Simulation summary

We ran r2SCAN+SOC on IrCuZnAl (#119) and found that its volume is 13.2 Å³/atom.